formula & symmetry & case & theory & remark & result \\
\hline
Hf$_2$ZrSiC$_4$ & R3m, no. 160 & - & PET-OMat-S (machine-learned potential) & - & single-crystal elastic constant C11 362.7 GPa; single-crystal elastic constant C12 181.1 GPa; single-crystal elastic constant C13 135.3 GPa; single-crystal elastic constant C33 365.6 GPa; single-crystal elastic constant C44 -105.4 GPa \\
Be$_2$SrCs$_2$F$_8$ & R-3m, no. 166 & - & DFT (PBEsol) & - & cell volume per atom 15.8 Å3/atom \\
Sn$_4$AuPt$_2$ & R-3m, no. 166 & - & DFT (r2SCAN) & - & cell volume per atom 22.1 Å3/atom \\
Pt$_3$Ti$_2$ZrSi$_3$ & P3m1, no. 156 & - & vdW-DF-C09 & doubtful & hole effective mass (harmonic mean over directions) 0.684 m0 \\
Pd$_8$CeLa$_3$Cd$_4$ & R-3m, no. 166 & - & PET-OMat-S (machine-learned potential) & - & cell volume per atom 22.2 Å3/atom \\
CrAs$_2$ (chromium diarsenide) & Pnnm, no. 58 & udud magnetic order & vdW-DF-cx & - & magnetization M 0.00 Bohr magnetons per atom \\
AlMn$_2$ & I4/mmm, no. 139 & (110) biaxial strain, ε = -1% & optPBE-vdW & - & computed E$_g$ 0.00 eV \\
Zr3S2Se2Te2 & P-3m1 & P-3m1 order with 0% unlike pairs & HSE06+D3(BJ) & doubtful: it includes the strain energy of another functional's geometry & relative energy vs. the P3m1 ordering with 33% heteroatomic pairs -4.842 meV per atom \\